DFT results

1. NaSbO3 (space group Pm-3m): r2SCAN total magnetic moment per atom 0.0 μB per atom